First-principles data

Q: What does PBEsol give for monoclinic KMgSbBr4Cl2 (C2)?
A: The static permittivity is 9.2.

Task: estimate the PBEsol result for orthorhombic Ca4PdN2 (Cmcm) (remark: doubtful).
Answer: static permittivity 27.3

Task: estimate the PBEsol result for rhombohedral RbNbCl6 (R-3).
Answer: static permittivity 10.2

Q: What does PBEsol give for tetragonal Cd2SeS (P-4m2) (remark: doubtful)?
A: The static permittivity is 11.3.